A (010) slab of monoclinic Sr$_{2}$MgPt$_{2}$Sn$_{3}$ intermetallic (Cm) (6.6 Å thin film) was studied in vdW-DF3-opt1, where its workfunction equals 3.80 eV.

Within HSE12, tetragonal tungsten manganese silicide (WMn$_{2}$Si) (P4/mmm) is found to have a calculated electronic gap between occupied and empty levels of 0.000 eV.